First-principles data

PBE+D3 run on Ag4Cd2MgSn [R-3m], -1.5% uniaxial strain along [0001] finished: electronic DOS in a window of about ±0.2 eV centered on the Fermi energy = 0.269 states/eV per atom
r²SCAN run on Lu6AuCd [Pm-3], at 4 GPa finished: electronic DOS in a window of about ±0.2 eV centered on the Fermi energy = 0.862 states/eV per atom
GGA-PBE run on Hf2Ta [P-3m1] finished: electronic DOS in a window of about ±0.2 eV centered on the Fermi energy = 1.346 states/eV per atom
AM05 run on BaCaNb2O6 [P4/mmm], +0.75% uniaxial strain along [100] (remark: doubtful) finished: electronic DOS in a window of about ±0.2 eV centered on the Fermi energy = 0.241 states/eV per atom
LDA run on MoNb2Ru3Si3 [Amm2] finished: electronic DOS in a window of about ±0.2 eV centered on the Fermi energy = 0.744 states/eV per atom
r²SCAN run on Ge2Pd6Si [P-6], -3.6% biaxial strain in the (0001) plane, other dimensions held finished: electronic DOS in a window of about ±0.2 eV centered on the Fermi energy = 0.190 states/eV per atom, energy difference ΔE with respect to the unstrained lattice = 51.19 meV per atom, mean in-plane normal stress in the tension-positive convention = -16.93 GPa
RPBE run on hexagonal GeMnNi finished: electronic DOS in a window of about ±0.2 eV centered on the Fermi energy = 0.720 states/eV per atom, spin polarization near the Fermi level = -22.46 %, largest local magnetic moment (spin contribution) = 2.998 μB
GGA-PBEsol run on rock-salt NZr finished: electronic DOS in a window of about ±0.2 eV centered on the Fermi energy = 0.328 states/eV per atom, average vF = 10.31 10⁵ m/s